First-principles data

With r2SCAN+rVV10 with HSE06 band edges, we obtain for Te vacancy in wurtzite CdTe (P63mc) (in the growth that favours it most) a formation energy with Fermi level at valence band top (charge +2) of 0.29 eV and a formation energy with Fermi level at valence band top (charge 0) of 1.80 eV.
Calculations on V_Ba⁰ in high-BaSi₂O₅ (8f position, fractional coordinates 0.16, 0.45, 0.44, barium-rich environment) with r²SCAN yield a defect formation energy of 11.8 eV.
With r2SCAN with HSE06 band edges, we obtain for O on N's site in Ca3VN3 (Cmcm) (site 8g at 0.19 0.62 0.25) an emission width at 300 K (hole capture at charge 0) of 0.46 eV.
With r2SCAN+rVV10, we obtain for LaMgGeBr (R3̄m) an energy above hull of 0.0 meV/atom, a cohesive energy of 4.15 eV/atom and a density of 4.56 g/cm³.
With r2SCAN with HSE06 band edges, we obtain for a vanadium-for-Mg substitution in MgCd₂S₃ (magnesium cadmium sulfide) (Imm2) (optimal growth conditions for forming the defect) a formation energy with Fermi level in mid gap of 0.47 eV.
Calculations on the (010) surface of TiV7O12 (P1) (ending in 2 O over 2 O, 2 V and Ti) with r²SCAN yield a work function of 5.1 eV.
With HSE06, we obtain for W_Hf-S_O in m-HfO₂ (remark: some electrons of S_O–W_Hf(-3) may be the host's own; a level of S_O–W_Hf may be missing) a transition level above valence band (-1/-3) of 5.36 eV and a transition level below conduction band (-1/-3) of 0.32 eV.
With r²SCAN, we obtain for anosovite-type Ta₃N₅ a cohesive energy with spin-orbit coupling of 7.08 eV/atom.